First-principles data

[DD-PBE0 on HSE06 geometries] zinc-blende GaAs [F-43m, no. 216], N-Si pair (N_{As}–Si_{Ga}), charge 0, spin 1/2, about Cs symmetry, nucleus: As with 1 Si at 2.45 Å and 3 Ga at 2.48 to 2.51 Å, 2.45 Å from the atom with the most spin, mean of 2 alike (remark: this charge is never the stable one; probably depends on the cell's size; rough, as it's sensitive to the k-mesh; the isotropic part lacks core polarization): ⁷⁵As isotropic hfcc = 123 MHz, b(⁷⁵As) (anisotropic hf term, A∥ = a + 2b) = 5.13 MHz